- bare C54-phase TiSi₂(001), surface Ti atom (bonded to 7 Si, and to Cl of the adsorbate; 0.1 Å above the adsorbate-free surface's top heavy atom) beside reacted AlMe2Cl (inserted into a surface bond), adsorbate coverage of 0.64 per nm²: PBEsol ΔSCF on r2SCAN+rVV10 geometries (remark: its lab check passed, but had no case like this; the thin slab distorts; the surface is metastable, as it has a lower form; its calibration, in a metal, may not carry over; other products may be lower) core-level Ti 2p3/2 binding energy (from the Fermi level, calibrated to one measured line) 453.99 eV
- bare (100) face of TiN, surface Ti atom (bonded to 5 N, and to F of the adsorbate; 0.1 Å above the adsorbate-free surface's top heavy atom; one of 2 alike) beside reacted F2 (split into 2 × F (on Ti)), adsorbate coverage of 0.86 per nm²: PBEsol ΔSCF on r2SCAN+rVV10 geometries (remark: its lab check passed, but had no case like this; its calibration, in a metal, may not carry over; other products may be lower) core-level Ti 2p3/2 binding energy (from the Fermi level, calibrated to one measured line) 455.54 eV